SrPd2Ge2 [I4/mmm] was studied in DFT-PBEsol, where its density of states within about 0.2 eV of the Fermi level equals 0.551 states/eV per atom, its Drude plasma energy (mean over directions) equals 5.356 eV, its Drude plasma energy (in the basal plane) equals 5.221 eV, its Drude plasma energy (along c) equals 5.615 eV, its resistivity times mean free path, ρλ (mean over directions) equals 11.09 10⁻¹⁶ Ω m² and its resistivity times mean free path, ρλ (in the basal plane) equals 10.86 10⁻¹⁶ Ω m². BaAl2SnO6 [P4/mmm] was studied in r2SCAN+rVV10 (remark: doubtful), where its density of states within about 0.2 eV of the Fermi level equals 0.089 states/eV per atom.